Calculated properties

HSE06 on r2SCAN geometries predicts that an O atom (bonded to 1 Ga and 2 Zn at 1.84 to 1.94 Å) in a-GaZnO (Ga:Zn = 1:1) (no defects, quench #8) (remark: such values missed their lab check; a learned potential made the glass) has a ¹⁷O quadrupolar coupling constant C_Q of 4.25 MHz.
HSE06 on r2SCAN geometries predicts that an O atom (bonded to 2 In and 1 Ga; 2.55 Å from the defect) at interstitial H (charge -1; as H on metal; nearest metals Ga at 1.9 Å, Ga at 2.0 Å, In at 2.0 Å, Zn at 2.6 Å and In at 3.3 Å) in amorphous multicomponent oxide with In, Ga and Zn cations in a mole ratio of 2:3:1 (remark: such values missed their lab check; a learned potential made the glass; usually not the lowest form at this charge) has a ¹⁷O quadrupolar coupling constant C_Q of 4.10 MHz.
HSE06 on r2SCAN geometries gives an O atom (bonded to 3 Ga; to 2 Ga without the defect; 3.54 Å from the defect) at interstitial H (charge -1; as a hydroxyl; nearest metals Ga at 2.5 Å, Ga at 2.6 Å, Ga at 2.8 Å, Ga at 3.0 Å and Ga at 3.2 Å) in a-InGaO (In:Ga = 1:5) (remark: such values missed their lab check; a learned potential made the glass; metals trap two of the electrons, and in HSE06 such forms are almost never as stable as charge +1; includes a lasting rearrangement of the glass) a ¹⁷O quadrupolar coupling constant C_Q of 3.29 MHz.
HSE06 on r2SCAN geometries gives an O atom (bonded to 2 In and 1 Ga; 3.18 Å from the defect) at interstitial H (charge +1; as a hydroxyl; nearest metals Ga at 2.3 Å, In at 2.4 Å, Ga at 2.6 Å, In at 3.0 Å and In at 3.4 Å) in a-InGaO (In:Ga = 2:1) (remark: such values missed their lab check; a learned potential made the glass) a ¹⁷O quadrupolar coupling constant C_Q of 4.26 MHz.
HSE06 on r2SCAN geometries predicts that an O atom (bonded to 1 In, 2 Ga and 1 Zn; 3.25 Å from the defect) at interstitial H (charge -1; as H on metal; nearest metals In at 1.8 Å, In at 2.2 Å, Zn at 2.4 Å, Ga at 3.1 Å and Ga at 3.3 Å) in amorphous InGaZnO4 (remark: such values missed their lab check; a learned potential made the glass; usually not the lowest form at this charge; includes a lasting rearrangement of the glass) has a ¹⁷O quadrupolar coupling constant C_Q of -2.19 MHz.
LAK on r2SCAN geometries gives an O atom (bonded to 1 In and 2 Zn; 3.71 Å from the defect) at interstitial H (charge -1; as a hydroxyl; nearest metals Zn at 2.4 Å, Ga at 2.4 Å, Zn at 2.4 Å, Zn at 2.7 Å and Ga at 3.1 Å) in amorphous multicomponent oxide with In, Ga and Zn cations in a mole ratio of 2:1:3 (remark: such values missed their lab check; a learned potential made the glass; it may ionize in a larger cell; metals trap two of the electrons, and in HSE06 such forms are almost never as stable as charge +1) a ¹⁷O quadrupolar coupling constant C_Q of 5.00 MHz.
LAK on r2SCAN geometries predicts that an O atom (bonded to 1 In and 2 Ga; 3.97 Å from the defect) at interstitial H (charge +1; as a hydroxyl; nearest metals Ga at 2.3 Å, Ga at 2.5 Å, In at 2.7 Å, In at 2.8 Å and Ga at 3.3 Å) in amorphous In-Ga oxide (In:Ga = 1:1) (remark: such values missed their lab check; a learned potential made the glass; includes a lasting rearrangement of the glass) has a ¹⁷O quadrupolar coupling constant C_Q of 5.04 MHz.
LAK on r2SCAN geometries predicts that an O atom (bonded to 3 Ga; 2.59 Å from the defect) at an O vacancy holding one H (charge +1; as H on metal; the missing O was bonded to 2 Ga and 1 Zn; nearest metals Zn at 1.9 Å, Ga at 2.0 Å, Ga at 2.5 Å, Ga at 3.1 Å and Ga at 3.2 Å) in amorphous Ga-Zn oxide (Ga:Zn = 2:1) (remark: such values missed their lab check; a learned potential made the glass) has a ¹⁷O quadrupolar coupling constant C_Q of 5.25 MHz.
r2SCAN meta-GGA predicts that an O atom (bonded to 3 In at 2.09 to 2.11 Å) in a-InZnO (In:Zn = 5:1) (no defects, quench #6) (remark: such values missed their lab check; a learned potential made the glass) has a ¹⁷O quadrupolar coupling constant C_Q of 3.77 MHz and a η (EFG) of 0.82.
LAK on r2SCAN geometries predicts that an O atom (neighbours In at 2.06 Å (which has 4 O), In at 2.10 Å (6 O), In at 2.23 Å (5 O); 2.81 Å from the defect) at interstitial H (charge -1; as H on metal; nearest metals Zn at 1.6 Å, In at 1.9 Å, Ga at 3.4 Å, Zn at 3.5 Å and Zn at 3.5 Å) in amorphous multicomponent oxide with In, Ga and Zn cations in a mole ratio of 2:1:2 (remark: such values missed their lab check; a learned potential made the glass; usually not the lowest form at this charge) has a ¹⁷O quadrupolar coupling constant C_Q of 2.45 MHz and a η (EFG) of 0.15.
HSE06 on r2SCAN geometries predicts that an O atom (bonded to 1 In and 3 Zn; 2.88 Å from the defect) at an O vacancy holding one H (charge +1; as H on metal; the missing O was bonded to 1 In and 3 Zn; nearest metals Zn at 1.9 Å, Zn at 1.9 Å, In at 2.4 Å, Zn at 2.8 Å and In at 3.0 Å) in a-InZnO (In:Zn = 1:2) (remark: such values missed their lab check; a learned potential made the glass; includes a lasting rearrangement of the glass) has a ¹⁷O quadrupolar coupling constant C_Q of -0.88 MHz.
HSE06 on r2SCAN geometries predicts that an O atom (bonded to 2 Ga and 1 Zn; 3.45 Å from the defect) at an O vacancy (charge +2; the missing O was bonded to 1 Ga and 2 Zn; nearest metals Ga at 1.9 Å, Zn at 2.6 Å, Zn at 3.0 Å, Ga at 3.0 Å and Zn at 3.6 Å) in amorphous Ga-Zn oxide (Ga:Zn = 1:2) (remark: such values missed their lab check; a learned potential made the glass) has a ¹⁷O quadrupolar coupling constant C_Q of 4.62 MHz.
HSE06 on r2SCAN geometries predicts that an O atom (bonded to 2 In, 1 Ga and 1 Zn at 1.93 to 2.20 Å) in amorphous In-Ga-Zn oxide (In:Ga:Zn = 1:3:2) (defect-free, quenched sample 8) (remark: such values missed their lab check; a learned potential made the glass) has a ¹⁷O quadrupolar coupling constant C_Q of 2.81 MHz.
r2SCAN meta-GGA gives an O atom (bonded to 3 Ga; 2.20 Å from the defect) at an O vacancy (charge +2; the missing O was bonded to 2 Ga and 1 Zn; nearest metals Ga at 1.6 Å, Ga at 2.4 Å, Zn at 2.8 Å, Ga at 3.4 Å and Ga at 3.6 Å) in a-GaZnO (Ga:Zn = 5:1) (remark: such values missed their lab check; a learned potential made the glass) a ¹⁷O quadrupolar coupling constant C_Q of 4.77 MHz and a η (EFG) of 0.79.
LAK on r2SCAN geometries predicts that an O atom (bonded to 2 In and 1 Zn; 2.88 Å from the defect) at an O vacancy holding one H (charge -1; as H on metal; the missing O was bonded to 4 In; nearest metals In at 1.8 Å, In at 2.1 Å, In at 2.5 Å, In at 2.5 Å and Ga at 3.4 Å) in amorphous multicomponent oxide with In, Ga and Zn cations in a mole ratio of 4:1:1 (remark: such values missed their lab check; a learned potential made the glass; it may ionize in a larger cell; metals trap two of the electrons, and in HSE06 such forms are almost never as stable as charge +1) has a ¹⁷O quadrupolar coupling constant C_Q of 4.25 MHz.
HSE06 on r2SCAN geometries predicts that an O atom (bonded to 2 In and 1 Ga; 3.05 Å from the defect) at an O vacancy (charge 0; the missing O was bonded to 3 In and 1 Ga; nearest metals In at 1.9 Å, In at 2.1 Å, In at 2.4 Å, Ga at 2.4 Å and Ga at 3.7 Å) in amorphous In-Ga-Zn oxide (In:Ga:Zn = 3:2:1) (remark: such values missed their lab check; a learned potential made the glass; it may ionize in a larger cell) has a ¹⁷O quadrupolar coupling constant C_Q of 5.33 MHz.